First-principles data

With PBEsol, we obtain for Fe4TiSc (space group #216) (remark: doubtful) an elastic stiffness coefficient c44 of 94.13 GPa, a largest local spin magnetic moment μ_spin of 1.676 Bohr magnetons, a ν_H of 0.289, a polycrystalline longitudinal sound velocity of 6.228 km s⁻¹, an isotropic aggregate V_S of 3.394 km s⁻¹ and a Debye temperature derived from elastic moduli of 481.4 K.
With PBEsol, we obtain for Th3P4 (space group #166) an elastic stiffness coefficient c44 of 54.21 GPa, a ν_H of 0.360, a polycrystalline longitudinal sound velocity of 3.665 km s⁻¹, an isotropic aggregate V_S of 1.715 km s⁻¹ and a Debye temperature derived from elastic moduli of 198.8 K.
Calculations on Ni4Ir (space group #87) with PET-OMat-S (machine-learned potential) yield an elastic stiffness coefficient c44 of 136.8 GPa, a ν_H of 0.306, a polycrystalline longitudinal sound velocity of 5.362 km s⁻¹, an isotropic aggregate V_S of 2.832 km s⁻¹ and a Debye temperature derived from elastic moduli of 416.6 K.
Calculations on Hg6CdTe7 (space group #160) with PBEsol yield an elastic stiffness coefficient c44 of 12.15 GPa, a ν_H of 0.350, a polycrystalline longitudinal sound velocity of 2.823 km s⁻¹, an isotropic aggregate V_S of 1.358 km s⁻¹ and a Debye temperature derived from elastic moduli of 139.6 K.